crystal; symmetry; case; theory; remark; result
Mn1 Te4 Zn3; P-42m, #111; -; PBEsol; -; formation energy -0.28 eV per atom
Se1 Te1 Ti1; P-3m1, #164; -; r2SCAN+rVV10; without LO-TO splitting; highest zone-center phonon 307 cm⁻¹
Al1 B2 N3; Imm2, #44; -; evGW@r2SCAN; -; calculated band gap 4.86 eV
In4 N5 Sc1; I4/m, #87; -; PET-MAD-S 1.6 (machine-learned potential); -; bulk modulus 178 GPa
Cs3 Cu1 F6; P-1, #2; -; PBEsol; without LO-TO splitting; highest zone-center phonon 464 cm⁻¹
Sr3Zn3BiAs2H3; R3; -; HSE06; -; "lattice constant a 7.492 Å; lattice constant c 14.87 Å; density 5.657 g/cm³; mean distance to the nearest neighbour 2.133 Å; shortest distance from Sr to its first shell of neighbours 2.504 Å; longest distance from Sr to its first shell of neighbours 2.583 Å"
Cs2 F6 Ni1; Fm-3m, #225; -; DD-RSH-CAM; -; calculated smallest direct gap 8.442 eV
KTlTeSe4; Cm; +1.6% biaxial strain in the (001) plane; r2SCAN; doubtful; "mean electronic relative permittivity 9.305; long-wavelength refractive index (mean over directions) 3.050"
Cd4 Hg1 Se4 Te1; Imm2, #44; -; LDA; -; bulk modulus 54 GPa
Li1 Se3 Sr1 Y1; Cmcm, #63; -; HSE06; -; lowest optical phonon at the zone centre (negative if imaginary) 43.42 cm⁻¹
C1 Ge2 Si3; I-4m2, #119; under uniaxial strain of -3.6% in the [110] direction, other dimensions fixed; r2SCAN+rVV10; -; "density of states within about 0.2 eV of the Fermi level 0.057 states/eV per atom; energy relative to the unstrained cell 13.22 meV/atom; uniaxial stress, positive in tension -6.954 GPa"
In1 Sc2 Zr1; P4/mmm, #123; -; PBEsol; -; "density of states within about 0.2 eV of the Fermi level 0.964 states/eV per atom; mean Fermi velocity 2.802 10⁵ m/s"
CuIn3P2Se2; P-4m2; -; HSE06; -; calculated smallest direct gap 0.887 eV
B1 C1 Nb2; Amm2, #38; with the lattice vectors of V2BC; r2SCAN; -; calculated band gap 0.00 eV
Ga2 N6 Sc1 Y3; P3m1, #156; -; PBEsol; -; formation energy -1.16 eV per atom
Al2 As1 B1 P2; P3m1, #156; (0001) in-plane biaxial strain of +1%; LDA; -; "energy relative to the unstrained cell 2.193 meV/atom; mean in-plane stress, positive in tension 1.954 GPa"